A Zn atom (bonded to 4 O; 2.42 Å from the defect) at interstitial H (charge -1; as a hydroxyl; nearest metals Zn at 2.3 Å, Zn at 2.4 Å, Ga at 2.6 Å, In at 2.6 Å and In at 3.0 Å) in amorphous indium gallium zinc oxide with an atomic ratio of In:Ga:Zn = 1:3:2 was studied in r2SCAN (remark: not checked against measurements; a learned potential made the glass; metals trap two of the electrons, and in HSE06 such forms are almost never as stable as charge +1; without the cell's charged background, about 0.2 eV higher per unit of positive charge; with the core hole its sign may differ), where its Zn 1s binding energy shift without final-state effects, relative to the Zn average in the defect-free film equals 0.28 eV and its ΔEB(Zn 1s, initial state) with respect to the same site in the defect-free cell equals 0.68 eV.

Within RPBE//r²SCAN+rVV10, the reaction Y* + 3 Htfac(g) → Y vacancy holding 3 H + Y(tfac)3(g) (tfac = trifluoroacetylacetonate) at a top Y atom (originally bonded to 5 O) on clean (111) surface of bixbyite Y₂O₃ (1.94 nm² cell) (remark: r2SCAN+rVV10 missed its lab check on which materials etch) is found to have an overall reaction energy per removed atom of -1.69 eV.

Within r²SCAN+rVV10, a surface Al atom (bonded to 9 Al, and to Cl of the adsorbate; 0.2 Å above the adsorbate-free surface's top heavy atom; one of 2 alike) beside intact adsorbed SiHCl3 on bare Al(111) (coverage 0.91 per nm²) (remark: partly dissociated, with a bond stretched by over 18%; at best metastable, as a reacted form is lower) is found to have a d_min(Al–Al) of 2.80 Å, a largest bond length d(Al–Al) of 2.99 Å and a r(Al_surf–Cl_ads) of 2.31 Å.

an O monovacancy close to the am-SiO₂/beta-Ga₂O₃(2̄01) heterointerface (1.0 Å into the β-Ga2O3 from interface 1) was studied in r2SCAN (remark: one site in one model; the same calculation in HSE06 missed its lab check), where its defect transition energy (+2/0) measured upward from the top of the β-Ga₂O₃ valence band equals 1.54 eV.

An Au substitutional on Li in ferroelectric LiNbO₃ (R3c, No. 161) was studied in r²SCAN with HSE06 band edges (remark: spin-orbit coupling matters here, and is left out; less sure for a partly filled d or f shell; an unsure finite-size correction; the host's gap is unsure), where its transition level (4+/2+) above Ev equals 2.00 eV and its transition level (4+/2+) below Ec equals 3.03 eV.

Within r2SCAN, an O atom (bonded to 1 In and 2 Ga; 2.71 Å from the defect) at an O vacancy with one H 2.3 Å away (charge -1; as H on metal; the missing O was bonded to 2 In and 2 Ga; the metals nearest to the vacant site are In at 1.8 Å, Ga at 2.2 Å, In at 2.4 Å, Ga at 2.4 Å and In at 2.8 Å) in amorphous indium gallium zinc oxide with an atomic ratio of In:Ga:Zn = 3:2:1 (remark: such values missed their lab check; a learned potential made the glass; metals trap two of the electrons, and in HSE06 such forms are almost never as stable as charge +1) is found to have a ¹⁷O QCC (C_Q) of 5.30 MHz and an asymmetry parameter of the nuclear quadrupole interaction of 0.88.

Ta(NMe2)5 adsorbed on Ge(100)-(2×1), with one OH and one H on each dimer, and every OH on the same side of the row (coverage 0.78 per nm², reacted: split into TaC8H25N4O (with OH from the surface, unbound) and C2H6N (on Ge), 1 Ta-N bond opened) was studied in ωB97M-V//r²SCAN+rVV10 (remark: not checked against measurements; other products may be lower), where its E_ads for reactive adsorption from the gas phase (negative if exothermic) equals -1.30 eV.

Within optB88-vdW//rev-vdW-DF2, SiCl2I adsorbed on Ni/Si-terminated NiSi(010) (axes b < a < c) (remark: the same calculation in rev-vdW-DF2 missed its lab check) is found to have an energy of formation from HCl(g), SiH₄(g), HI(g) and H₂(g) of -3.72 eV.

The band of the Si-O stretch of OH bonded to Hf and Si (mixed with the bend of OH bonded to Si; motion of the slab's own bonds; 2 modes per cell) at the reacting site after the step O-HfCl3* + H2 → O-HfHCl2* + HCl (earlier: HfCl4 binds at O-H and loses Cl as HCl) on α-cristobalite SiO2(101) with 4.9 single silanols per nm² (1.6 nm² cell) was studied in PBEsol (remark: such values missed their lab check in r2SCAN+rVV10; the product may have lower forms; less sure, as it couples to atoms that were held), where its intensity-weighted average harmonic wavenumber equals 815 cm^-1.

Within harmonic transition-state theory on RPBE//rev-vdW-DF2, the surface reaction CHCHCHCHC_ads → CHCHCHC_ads + CH_ads over Pt(111) is found to have a base-10 logarithm of the forward reaction rate constant in s⁻¹ at 200 °C of 1.2, a base-10 logarithm of the forward reaction rate constant in s⁻¹ at 300 °C of 3.3, a base-10 logarithm of the forward reaction rate constant in s⁻¹ at 400 °C of 4.9 and a 300 °C reverse rate constant per site at unit coverages, log10(k/s⁻¹) of 0.9.

The reaction Sn-O + CH3OH → Sn-OCH3 + H-O of one molecule with one Sn-O bond in SnO₂ with an amorphous structure (at one 2.11 Å bond picked as typical, with the attacked Sn bonded to 6 O, and the leaving O to 3 Sn at angles of 104° and 104° to the bond) was studied in r²SCAN+rVV10 (remark: a learned potential made the glass; other bonds change too; the molecule falls apart with no barrier; includes a lasting rearrangement of the glass), where its ZPE-corrected minus uncorrected reaction energy (both measured from the free gas and the empty glass) equals 0.13 eV.

CH₃O adsorbed on the (111) face of iridium after preadsorption of 1.9 C5H4CH3 groups per nm² (1.61 nm² cell) was studied in r²SCAN+rVV10//rev-vdW-DF2 (remark: the same calculation in rev-vdW-DF2 missed its lab check on clean surfaces; the clean surface's cell may differ in width), where its adsorption energy penalty vs. the clean surface (positive = weaker binding) equals 0.03 eV.

The F–Mn complex (Fᵢ–Mn_Ga) in GaN (charge +1, spin 1, about Cs symmetry, nucleus: F with 1 Mn at 1.85 Å and 2 Ga at 2.03 Å, part of the defect, 1.85 Å from the atom with the most spin) was studied in HSE06 (remark: may be spin-contaminated), where its net spin within the atom's Voronoi cell equals -0.007 electrons and its integrated p spin density inside the atomic PAW sphere equals -0.022 electrons.

Within rev-vdW-DF2, the reaction Ti(CH3)2(Cp)* → Ti(CH3)(Cp)* + CH3* on Si/Ti-terminated C54-TiSi2(131) (axes a < b < c) is found to have a breaking Ti-C bond distance at the TS of 2.79 Å, a magnitude of the imaginary vibrational wavenumber at the saddle point, slab kept rigid of 169 cm^-1, a Q_ads^TS (Bader, net) of -0.46 e and a ZPE(TS) − ZPE(reactant state) of -0.03 eV.

Within r2SCAN, a Zn atom (bonded to 4 O; 3.79 Å from the defect) at an O vacancy with one H 3.7 Å away (charge -1; as H on metal; the missing O was bonded to 1 In and 2 Zn; the metals nearest to the vacant site are In at 1.7 Å, Zn at 1.8 Å, Zn at 1.9 Å, Zn at 2.5 Å and Zn at 3.2 Å) in amorphous InGaZnO4 of low density (5.24 g/cm³) (remark: such values missed their lab check; a learned potential made the glass; metals trap two of the electrons, and in HSE06 such forms are almost never as stable as charge +1) is found to have a ⁶⁷Zn NQCC (C_Q) of -28.2 MHz and an asymmetry parameter of the nuclear quadrupole interaction of 0.87.

Within HSE06, the Y–Mg complex (Y_Zr–Mg_Zr) in monoclinic ZrO₂ (P2₁/c, No. 14) (in its lowest form at each charge) (remark: the supercell may bias an open shell's anisotropy; not checked against measurements) is found to have a ΔEf (q = 0) at a hydrostatic volume change ΔV/V0 = -1.5% of 118 meV, a ΔEf (q = 0) at a hydrostatic volume change ΔV/V0 = +1.5% of -101 meV, a change in defect formation energy at -2% biaxial strain in the (001) plane for charge state 0 of 124 meV, a change in defect formation energy at +2% biaxial strain in the (001) plane for charge state 0 of -217 meV, a ΔEf (q = 0) at -1% strain under uniaxial stress along [100] of 68 meV and a ΔEf (q = 0) at +1% strain under uniaxial stress along [100] of -66 meV.

B1-phase ZnO with Na occupying 4.17% and In occupying 4.17% of cation sites (stress-free, one quasi-random Zn44Na2In2O48 cell) was studied in HSE06 on r²SCAN+rVV10 geometries (remark: the same calculation in r2SCAN+rVV10 missed its lab check), where its ΔE vs. wurtzite (B4) equals 218.0 meV per formula unit.

Within r2SCAN, an O atom (bonded to 3 Ga; 3.59 Å from the defect) at an O vacancy holding one H (charge -1; as H on metal; the missing O was bonded to 3 Ga; nearest metals Ga at 1.5 Å, Ga at 1.5 Å, Ga at 1.8 Å, Ga at 3.3 Å and Ga at 3.5 Å) in non-crystalline Ga-Zn oxide of metal composition Ga:Zn = 5:1 (remark: such values missed their lab check; a learned potential made the glass; metals trap two of the electrons) is found to have a ¹⁷O QCC (C_Q) of 4.61 MHz and an asymmetry parameter of the nuclear quadrupole interaction of 0.42.

The recoil ejection of MoH from the surface of (110)-oriented molybdenum with 21.5 × 10¹⁴ hydrogen atoms/cm² added to its bare surface (kick along the outward normal to the group MoH as a whole with ligands that it shared with its neighbours, which has 10 Mo-Mo, 3 Mo-H and 1 H-Mo bonds to the surface and whose Mo lies 1.17 Å below the highest atom, 0.84 nm² cell at 0 K) was studied in r2SCAN, where its mean length of the Mo-Mo bonds anchoring it to the surface, before the kick equals 2.93 Å, its ⟨d(Mo-H)⟩ to the surface before the kick equals 1.90 Å, its length of the H-Mo bond anchoring it to the surface prior to recoil equals 1.85 Å, its r(Mo–H) within the group, before the kick equals 1.90 Å, its Σq_Bader of the group before the kick equals 0.21 e and its atoms-in-molecules (AIM) charge on the kicked Mo before the impulse equals 0.52 e.

Within one-shot HSE06 on r²SCAN+rVV10 orbitals and geometries, a nonpolar o-phase (Pbcn) HfO₂ (100) film with 6 layers of metal ions and vacuum on both sides (indexed on a 4.9 × 5.7 × 5.2 Å cell, at -3% biaxial strain, bare) (remark: not checked against measurements; it may have no barrier to the lower form; only metastable; the k-mesh can miss a band edge) is found to have a bulk-referenced EA on the higher-vacuum-level side of the slab of 2.10 eV and an electron affinity measured from the bulk EC to the lower of the two surface vacuum levels of 1.86 eV.

Ca on Al's site next to interstitial H in alpha-Al2O3 (R-3c) (charge -1, spin 1/2, about C1 symmetry, nucleus: Ca with 6 O at 2.07 to 2.29 Å, part of the defect, 2.71 Å from the atom with the most spin) was studied in HSE06 (remark: this charge is never the stable one; the isotropic part lacks core polarization), where its ⁴³Ca Fermi-contact hyperfine constant equals 1.33 MHz and its anisotropic ⁴³Ca hyperfine constant b (A∥ = a + 2b) equals -0.12 MHz.

Within HSE06-D3//r²SCAN+rVV10, SiH3[N(CH3)2] adsorbed on clean InAs(110) (coverage 0.64 per nm², intact) (remark: the same calculation in r2SCAN+rVV10 missed its lab check) is found to have an adsorption energy, defined as E(adsorbate/surface) − E(surface) − E(free adsorbate) of -1.16 eV.

Within harmonic transition-state theory on RPBE//rev-vdW-DF2, the reaction CH3NC(CH3)N* → CH3CNCH3* + N* on Sc/Si-terminated ScSi(010) (axes c < a < b) is found to have a 300 °C reverse rate constant per site at unit coverages, log10(k/s⁻¹) of 6.2.

a missing nitrogen atom with 2 added hydrogen atoms near the GaN(0001)/Al₂O₃ interface (6.2 Å into the GaN from interface 2, the N face, (000-1), of GaN against Al2O3) was studied in HSE06 (remark: one site in one model; shallow levels aren't counted; the passivant doesn't stay bonded at the defect), where its preferred charge state in the p-type limit (Fermi level at the GaN VBM) equals 3 e and its stable defect charge state at EF = EC of GaN equals -1 e.